Task: estimate the rev-vdW-DF2 result for SiH2OC(CH3)(CHC(CH3)(O)) on the (211) surface of iridium (remark: a pose with a barely broken bond is lower; some starts fell apart, so it may be short-lived).
Answer: shortest O–Ir bond length between adsorbate and surface 2.08 Å, shortest C–Ir bond length between adsorbate and surface 2.16 Å, shortest Si–Ir bond length between adsorbate and surface 2.34 Å, d_max(C-C) within the adsorbate 1.51 Å, longest C-O bond length in the adsorbate 1.36 Å and d(O–Si) in the adsorbate 1.71 Å